Computed values

Ba2NiZn in No. 160; WC; formation energy -0.05 eV/atom